DFT results

Crystal & Symmetry & Theory & Remark & Formation energy [eV/atom] \\
\hline
Ca4Pt3 & #166 & HSE06 & doubtful: it includes the strain energy of another functional's geometry & -0.86 \\